When a pair made of a boron-on-aluminum substitution and a gallium-on-aluminum substitution in AlN (aluminum nitride) (charge +1, spin 1/2, about C1 symmetry, nucleus: Al with 4 N at 1.86 to 1.88 Å, 1.88 Å from the atom with the most spin, the lower in isotropic coupling's size of 2 such) is calculated with DFT-HSE06 (remark: the sign means little, as η is near 1), the aluminum-27 nuclear quadrupole coupling eQV_zz/h is 3.40 MHz and the EFG asymmetry parameter η is 0.98. We ran DD-PBE0 on HSE06 geometries on C on Al's site next to Ge on Al's site in α-Al2O3 (R-3c) (charge +1, spin 1/2, about C3 symmetry, nucleus: Al with 6 O at 1.88 to 1.96 Å, 2.75 Å from the atom with the most spin) and found that its aluminum-27 nuclear quadrupole coupling eQV_zz/h is 1.88 MHz and its net unpaired spin inside the atomic Voronoi polyhedron is 0.011 electrons.